HSE06 on r²SCAN geometries predicts that a Zn atom (bonded to 3 O and 1 H; to 4 O without the defect; 1.91 Å from the defect) at an O vacancy holding two H (charge 0; as two H on metals; the missing O was bonded to 2 Ga and 1 Zn; nearest metals Ga at 1.9 Å, Zn at 2.1 Å, Ga at 2.2 Å, In at 3.4 Å and Ga at 3.7 Å) in low-density non-crystalline InGaZnO₄ (mass density 5.24 g/cm³) (remark: such values missed their lab check; a learned potential made the glass) has a ⁶⁷Zn quadrupole coupling C_Q (eQV_zz/h) of 35.2 MHz.